* In4AuNi2 (R-3m): hybrid DFT (HSE06) calculated Eg 0.00 eV
* SnZrHf(001) surface (Pnma), film 13.6 angstroms in thickness: HISS+SOC calculated Eg 0.00 eV